DFT results

| compound | symmetry | system | functional | remark | result |
|---|---|---|---|---|---|
| 4H-SiC(0001), with one OH on each top Si atom | - | surface O atom (bonded to C and Si; 1.1 Å below the adsorbate-free surface's top heavy atom) beside reacted F2 (split into F (on Si) and HF (with H from the slab, with no bond to the surface)), coverage 1.02 per nm² | HSE06 ΔSCF on r²SCAN+rVV10 geometries | an idealized termination; other products may be lower | O 1s core ionization energy (relative to the vacuum level of the surface with no adsorbate, calibrated using one experimental peak) 536.59 eV |
| splitting of CH3N(CH2)CHO* into co-products CH3NCHO* and CH2* on the (111) face of copper | - | - | harmonic transition-state theory on rev-vdW-DF2 | this method missed its lab check on barriers | log10 k_fwd (s⁻¹) at 200 °C 1.0; log10 k_fwd (s⁻¹) at 300 °C 3.1; log10 k_fwd (s⁻¹) at 400 °C 4.6; base-10 logarithm of the per-site reverse rate constant in s⁻¹ at 300 °C and unit coverages 4.8 |
| Si | - | Rh interstitial defect, in its lowest form at each charge | r²SCAN | - | isotropic elastic dipole in charge state +1 with the Fermi level at the VBM (positive for lattice expansion) 2.7 eV |
| a-InGaZnO4 (cooling rate 270 K/ps) | - | O atom (bonded to 3 In and 1 Zn; 2.73 Å from the defect) at interstitial H (charge -1; as H on metal; nearest metals In at 1.8 Å, In at 1.9 Å, In at 2.6 Å, Zn at 3.2 Å and In at 3.6 Å) | LAK on r²SCAN geometries | such values missed their lab check; a learned potential made the glass; usually not the lowest form at this charge | ¹⁷O QCC (C_Q) -2.60 MHz |
| single SH-for-Se substitution in freestanding 1L InSe | - | - | HSE | such values missed their lab check | (+1/-1) defect level above the top of the valence band 1.68 eV; (+1/-1) defect level below the bottom of the conduction band 0.58 eV; ε(+1/-1) − E_vac -4.75 eV |
| Al(CH3) adsorbed on Rh(211) | - | 1.07 nm² cell | rev-vdW-DF2 | - | Φ at 0.9 adsorbates per nm² 5.09 eV; mean net charge per adsorbate from Bader analysis, coverage 0.9 per nm² 1.25 e; Φ at 3.7 adsorbates per nm² 5.03 eV; mean net charge per adsorbate from Bader analysis, coverage 3.7 per nm² 1.25 e; Φ at 5.6 adsorbates per nm² 4.85 eV; mean net charge per adsorbate from Bader analysis, coverage 5.6 per nm² 1.23 e |
| bare InAs(110) | - | reaction MoO2Cl2 → MoO2Cl* + Cl* (dissociative adsorption), 1.57 nm² cell | transition-state theory on rev-vdW-DF2//r²SCAN+rVV10 | r2SCAN+rVV10 missed its lab check on barriers | log10 of the rate constant in s⁻¹ from the adsorbed state at 100 °C 9.8; log10 of the rate constant in s⁻¹ from the adsorbed state at 200 °C 10.3; log10 of the rate constant in s⁻¹ from the adsorbed state at 300 °C 10.7; log10 of the rate constant in s⁻¹ from the adsorbed state at 400 °C 11.0 |
| trivalent germanium defect (bonded to two Ge and one O) capped with F near the (001) Ge/Al2O3 interface | - | 0.8 Å into the Ge from interface 1, the upper (001) face of Ge against Al2O3 | r²SCAN | one site in one model; the site was built around H, so may be tight; a lower structure may be missing; the passivant also bonds to other atoms; not checked against measurements | passivation energy relative to F2 molecules (negative if exothermic) with the Fermi level at Ge midgap -4.02 eV; reaction energy for passivation by HF with release of 1/2 H2 (E_F at Ge mid-gap, negative = exothermic) -1.21 eV |
| bare W(110) versus amorphous Si3N4 with 4.3 NH2 and 4.3 NH per nm² | - | initial uptake of HfI4 with no inhibitor, precursor at 10 Pa | transition-state theory on rev-vdW-DF2//r²SCAN+rVV10 (no better than guessing on published processes) | this method missed its lab check on sticking probabilities; first steps on ideal surfaces, not a film's selectivity; one patch of a glass that a learned potential made; the slab has a lower form; this approach missed its lab check on selectivity; uptake on Si3N4 may be too high; uptake on W(110) may be too high | log10 of the ratio of the uptake rate on W(110) to that on Si3N4 at 150 °C 0.0; log10 of the ratio of the uptake rate on W(110) to that on Si3N4 at 250 °C 0.0; log10 of the ratio of the uptake rate on W(110) to that on Si3N4 at 350 °C 0.0 |
| interstitial Ni inside the layer in free-standing monolayer 1T-PtSe2 | - | - | rev-vdW-DF2 | not checked against measurements | binding energy of the free neutral atom to the sheet (positive if bound) 2.64 eV |
| polar orthorhombic (space group No. 29) ZrO2 co-substituted with La (6.25% of cation sites) and Ti (3.12% of cation sites) plus compensating O-site vacancies (1.56% of O sites) | - | stress-free, one quasi-random Zr29La2TiO63 cell, uniform polarization reversal with oxygen crossing the cation planes, through Pbcm | LDA | the same calculation in r2SCAN+rVV10 missed its lab check; real films switch at far lower fields | theoretical intrinsic coercivity from the steepest slope of the polarization-reversal path, forward 14.0 MV/cm; backward intrinsic coercive field (maximum-slope estimate from the switching path) 14.1 MV/cm |
| gas-phase reaction Co(MeCp)(cod) + NH3 → Co(NH2)(cod) + MeCpH | - | cod: 1,5-cyclooctadiene | ωB97M-V//PBE0-D3(BJ) | not checked against measurements; unsure, as CCSD(T) disagrees; a ground state's spin is unsure | heat of reaction at 298 K (ΔH, negative if exothermic) 163.4 kJ mol⁻¹; ΔG_r at 298 K and 1 bar 139 kJ mol⁻¹; ΔG_r at 500 K and 1 bar 122 kJ mol⁻¹; ΔG_r at 700 K and 1 bar 105 kJ mol⁻¹ |
| a-In-Ga-O (cation ratio In:Ga = 2:1) | - | O atom (bonded to 3 In and 1 Ga; 3.05 Å from the defect) at an O vacancy holding one H (charge +1; as H on metal; the missing O was bonded to 3 In and 1 Ga; nearest metals In at 2.1 Å, Ga at 2.1 Å, In at 2.4 Å, In at 2.6 Å and In at 3.3 Å) | LAK on r²SCAN geometries | such values missed their lab check; a learned potential made the glass | ¹⁷O QCC (C_Q) 1.97 MHz |
| hexagonal Ru | P6_3/mmc | isolated [10-10] wire in vacuum, 0.61 nm in diameter,, 10 atoms per repeat | r²SCAN | - | fractional coordination loss 1 − ⟨Z⟩/Z_bulk of the ideal cut (neighbors within 3.17 Å) 42 %; ratio of undercoordinated to total atoms N_uc/N_tot for the ideal bulk truncation 100 % |
| wurtzite ZnO | P63mc | interstitial Na, with the pure elements as reservoirs | rev-vdW-DF2 with HSE06 band edges | a lower state may be missing; not checked against measurements | ΔH_f (E_F = E_VBM + E_g/2) 0.04 eV; most stable charge state with the Fermi level at midgap 1 e |
| reaction Ir(C2H4)2(Cp)* + H* → Ir(C2H4)2* + CpH* on Al/Ir-terminated IrAl(110) | - | - | rev-vdW-DF2 | this method puts whole depositions too far uphill | reaction energy relative to isolated adsorbed species, without coadsorbate interactions -2.15 eV |
| elementary step TiH(NH)F* → TiH(NH)* + F* at the N/Ti-terminated (100) surface of TiN | - | - | harmonic transition-state theory on r²SCAN+rVV10//rev-vdW-DF2 | the same calculation in rev-vdW-DF2 missed its lab check on barriers | log10 k_fwd (s⁻¹) at 200 °C -7.4; log10 k_fwd (s⁻¹) at 300 °C -3.9; log10 k_fwd (s⁻¹) at 400 °C -1.4; base-10 logarithm of the per-site reverse rate constant in s⁻¹ at 300 °C and unit coverages 6.2 |
| LiPtGa2 | Fm-3m | averaged over orientations, single crystal with fully diffuse surfaces | RPBE + a Boltzmann size-effect model | not checked against measurements; its bulk resistivity comes from a calculation that missed its lab check | ρ_film (5 nm, 295 K) 21.7 uOhm cm; ρ_film (10 nm, 295 K) 16.5 uOhm cm; ρ_film (20 nm, 295 K) 13.7 uOhm cm; ρ_film (50 nm, 295 K) 12.0 uOhm cm |
| a-SiO2 with a surface OH coverage of 4.1 per nm² | - | reaction O-H* + Hf(NEtMe)4 → O-Hf(NEtMe)3* + HNEtMe (Hf(NEtMe)4 = tetrakis(ethylmethylamido)hafnium) at a full inhibitor layer of acetic acid (bound by AcOH + OH* → C2H3O2* + H2O; 3.4 per nm²), less one molecule per cell,, 1.45 nm² cell | optB88-vdW//r²SCAN+rVV10 | not checked against measurements; one patch of a glass that a learned potential made; the slab has a lower form | reaction energy from the separated reactants to the adsorbed products -2.49 eV |
| a-Ga-Zn-O (cation ratio Ga:Zn = 1:5) | - | O atom (bonded to 1 Ga and 3 Zn; 2.85 Å from the defect) at an O vacancy holding two H (charge +2; as one H on metal and a hydroxyl; the missing O was bonded to 2 Ga and 1 Zn; nearest metals Ga at 1.4 Å, Zn at 1.9 Å, Ga at 2.3 Å, Zn at 3.6 Å and Zn at 3.6 Å) | r²SCAN | not checked against measurements; a learned potential made the glass; includes a lasting rearrangement of the glass; without the cell's charged background, about 0.2 eV higher per unit of positive charge; with the core hole its sign may differ | initial-state O 1s core-level binding energy shift relative to the O average in the defect-free film 0.21 eV; initial-state O 1s core-level binding energy shift relative to the same atom in the defect-free structure 0.16 eV |
| HfO2 | Pca21 | Al on Hf's site, charge +1, spin 1, about C1 symmetry, nucleus: O with 3 Hf at 2.02 to 2.20 Å, 2.65 Å from the atom with the most spin | r²SCAN on HSE06 geometries | a lower, rearranged state exists; the electron may be partly the host's own | ¹⁷O NQCC 1.78 MHz; N↑ − N↓ in the atom's Voronoi cell 0.074 electrons |
| alpha-Ga2O3 | R-3c | vacancy on O's site, neutral, averaged over directions | r²SCAN + T-matrix and Boltzmann transport | this method missed its lab check; may not be converged in the phonon mesh; the change in the bonds probably reaches beyond the atoms calculated; a lower structure may have been missed; this charge state may not be the stable one | defect concentration giving Δκ_L/κ_L,0 = −10% at room temperature 5.4e+19 per cm³ |
| gaseous IrOF2 | - | name: difluorooxoiridium | ωB97M-V//ωB97X-D3(BJ) | - | proportion of Ir 5d character in the vertically ionised molecular orbital 55 %; proportion of O 2p character in the vertically ionised molecular orbital 38 %; proportion of F 2p character in the vertically ionised molecular orbital 6 %; root-mean-square orbital radius r_rms of the electron removed by vertical ionization 1.3 Å |
| AlAs | - | As-site Si, with the pure elements as reservoirs | HSE | not checked against measurements | ΔH_f (E_F = E_VBM + E_g/2) 2.01 eV; most stable charge state with the Fermi level at midgap -1 e; defect formation energy at the valence band maximum (q = 0) 2.37 eV; defect formation energy at the valence band maximum (q = -1) 3.06 eV |